DFT results

Au8La2SrBa (space group No. 71) was studied in r2SCAN, where its mean Sr–neighbor distance (14 nearest neighbors) equals 3.547 Å.